Calculated properties

At the r²SCAN+rVV10 shifted to the HSE06 gap level, orthorhombic TmSI (Pmmn) (remark: 4f levels left out) shows a direct absorption onset at α = 1 μm⁻¹ of 3.84 eV, a computed energy difference ΔE (absorption onset minus band gap) of 0.38 eV, a direct absorption onset at α = 10 μm⁻¹ of 4.04 eV, an α at 589 nm (direct transitions only) of 0.00 per μm and an ideal solar conversion efficiency of a 0.5 micron thick PV cell without phonon-assisted absorption of 0.2 %.
According to r2SCAN meta-GGA, orthorhombic CuScSn2S5 (Cmc2_1) has a principal EFG component V_zz at the Cu site of -2.81 ×10²¹ V/m², a Cu quadrupolar asymmetry parameter η_Q of 0.79, a magnitude of the Cu quadrupole coupling constant of 14.9 MHz, a highest NQR transition frequency for Cu of 8.21 MHz, a principal EFG component V_zz at the Sc site of 1.07 ×10²¹ V/m² and a Sc quadrupolar asymmetry parameter η_Q of 0.48.
According to r2SCAN meta-GGA, orthorhombic Y3Mg2Ir2PtZn (Amm2) has an imaginary part of the interband dielectric function at 3 eV of 14 and an imaginary part of the interband dielectric function at 5 eV of 6.3.
At the r2SCAN meta-GGA level, LaCuIn (P-62m) shows a spectral reflectance R(λ) at 450 nm of 54 %, a spectral reflectance R(λ) at 550 nm of 59 %, a spectral reflectance R(λ) at 633 nm of 58 % and a spectral reflectance R(λ) at 650 nm of 58 %.
According to r2SCAN meta-GGA, tetragonal YAgGa3 (I4mm) has a PDOS(E_F) of yttrium 4d orbitals per eV per atom of Y of 0.30, a PDOS(E_F) of silver 4d orbitals per eV per atom of Ag of 0.027, a PDOS(E_F) of gallium 4s orbitals per eV per atom of Ga of 0.017 and a PDOS(E_F) of gallium 4p orbitals per eV per atom of Ga of 0.11.
According to r²SCAN+rVV10 shifted to the HSE06 gap, tetragonal FrLiZnPo2 (I-4m2) has a computed energy difference ΔE (absorption onset minus band gap) of 0.08 eV, a direct absorption onset at α = 10 μm⁻¹ of 2.46 eV, an α at 589 nm (direct transitions only) of 5.1 per μm and an ideal solar conversion efficiency of a 0.5 micron thick PV cell without phonon-assisted absorption of 30.4 %.
At the r²SCAN+U shifted to the HSE06 gap level, rhombohedral NiTi2(PO4)3 (R-3c) shows a refractive index at 589 nm (E ⊥ c) of 1.88 and a refractive index n in the crystallographic c direction at λ = 589 nm of 1.54.
At the r2SCAN meta-GGA level, Y3CoAl (C2/m) shows a magnitude of the Al quadrupole coupling constant of 3.63 MHz and a highest NQR transition frequency for Al of 0.996 MHz.
At the r2SCAN meta-GGA level, rhombohedral BiSc6O12 (R-3) shows a Sc–O nearest-neighbor distance of 2.06 angstrom and a Bi–O nearest-neighbor distance of 2.08 angstrom.
At the r2SCAN meta-GGA level, cubic Ba4SrNb3O12 (Im-3m) shows a n(Ba 5p) per atom summed over filled states of 5.9, a mean energy of the filled barium 5p states measured from the Fermi level of -14.09 eV, a n(Nb 4d) per atom summed over filled states of 2.7, a mean energy of the filled niobium 4d states measured from the Fermi level of -6.23 eV, a n(O 2p) per atom summed over filled states of 5.0 and a mean energy of the filled oxygen 2p states measured from the Fermi level of -5.05 eV.
According to r2SCAN meta-GGA, tetragonal Zr2RuRh (P4/mmm) has a plasma frequency of 5.58 eV, a root-mean-square Fermi velocity of 5.18 ×10⁵ m/s, a bulk resistivity × electron mean free path of 8.70 ×10⁻¹⁶ Ω m², a smallest principal plasma frequency of 5.54 eV, a maximum Drude plasma frequency of 5.66 eV and a ρ_0λ along the best axis of 8.43 ×10⁻¹⁶ Ω m².
According to r2SCAN meta-GGA, tetragonal MgZrGa2 (P4/mmm) has a Mg–Ga nearest-neighbor distance of 2.91 angstrom and a Zr–Ga nearest-neighbor distance of 2.91 angstrom.
According to HSE06 hybrid DFT, rhombohedral CaZr4(PO4)6 (R-3) has a computed minimum direct band gap of 6.22 eV and a computed SOC-corrected band gap of 6.20 eV.
At the r2SCAN meta-GGA level, pyrite-type PdN2 shows a n(Pd 4d) per atom summed over filled states of 8.8, a mean energy of the filled palladium 4d states measured from the Fermi level of -2.83 eV, a n(N 2p) per atom summed over filled states of 3.3 and a mean energy of the filled nitrogen 2p states measured from the Fermi level of -6.67 eV.
At the r2SCAN meta-GGA level, LaAgAu (Immm) shows a principal EFG component V_zz at the La site of 4.26 ×10²¹ V/m², a La quadrupolar asymmetry parameter η_Q of 0.03, a magnitude of the La quadrupole coupling constant of 21.2 MHz, a highest NQR transition frequency for La of 4.55 MHz, a principal EFG component V_zz at the Ag site of 13.1 ×10²¹ V/m² and an Ag quadrupolar asymmetry parameter η_Q of 0.23.
According to r2SCAN meta-GGA, orthorhombic TiRhPdCu (Pmmm) has a Pd–Cu nearest-neighbor distance of 2.60 angstrom and a Ti–Rh nearest-neighbor distance of 2.60 angstrom.